First-principles data

compound  symmetry  system  theory  remark  net spin on the atom (in its Voronoi cell) [electrons]
monoclinic hafnium(IV) oxide  P2₁/c, no. 14  silver in an interstitial position, charge 0, spin 1/2, about C1 symmetry, nucleus: Hf with 7 O at 2.09 to 2.32 Å and 1 Ag at 2.57 Å, 2.57 Å from the atom with the most spin  r2SCAN on HSE06 geometries  this charge is never the stable one  0.133